Simulation summary

[PET-OMat-S (machine-learned potential)] intermetallic Mn3FePd4 (P4/mmm, tetragonal) (remark: not the ground state; without LO-TO splitting): highest Γ-point phonon frequency = 225 cm⁻¹
[PET-MAD-S 1.6 (machine-learned potential)] intermetallic Mo4Ru5Ag (C2/m, monoclinic) (remark: without LO-TO splitting): highest Γ-point phonon frequency = 235 cm⁻¹